Computed values

## intermetallic Ti4NbGa3 (I4/mmm, no. 139), (100)-oriented surface, 4.4 Å film
PBEsol results
N(E) within ~0.2 eV of EF: 1.163 states/eV per atom